We ran DFT-LDA on Ti₃InSi₂ (P4/mmm) and found that its enthalpy of formation is -0.49 eV per atom. When CsRbSn₂O₃ (R3̄m) is calculated with DFT-LDA (remark: doubtful: it includes the strain energy of another functional's geometry), the enthalpy of formation is -1.68 eV per atom. We ran RPA@r²SCAN on CaPdAs (P6̄m2) and found that its enthalpy of formation is -0.97 eV per atom. We ran HSE06+D3(BJ) on BiSbSe2Te (Cm) and found that its enthalpy of formation is -0.30 eV per atom. When MgPtSn (F4̄3m) is calculated with DFT-LDA, the enthalpy of formation is -0.62 eV per atom. When Ir₆Zn₃ZrAl₂ (Immm) is calculated with r²SCAN+SOC, the enthalpy of formation is -0.67 eV per atom. We ran PET-OMat-S (machine-learned potential) on L12 MnNi₃ (Pm3̄m) and found that its enthalpy of formation is -0.13 eV per atom. When rhombohedral nickel carbide is calculated with MACE-MPA-0 (machine-learned potential), the enthalpy of formation is 0.04 eV per atom. Experiment gives Ni3C (hexagonal, R-3c) a formation enthalpy of 36 kJ/mol (298 K). We ran MS0 on MgLaNi₂Bi₂ (P3̄m1) and found that its enthalpy of formation is -0.43 eV per atom. When Lu₃NbN₄ (Cmmm) is calculated with r²SCAN+SOC (remark: doubtful: it includes the strain energy of another functional's geometry), the enthalpy of formation is -1.85 eV per atom. When YAgAs (P6̄m2) is calculated with GGA-PBEsol, the enthalpy of formation is -0.74 eV per atom. When CdAs2 (I4122) is calculated with PBEsol+D3, the enthalpy of formation is -0.05 eV per atom. Experiment gives it a formation enthalpy of -17.5 kJ/mol, or -0.0605 eV/atom (tetragonal, 298 K).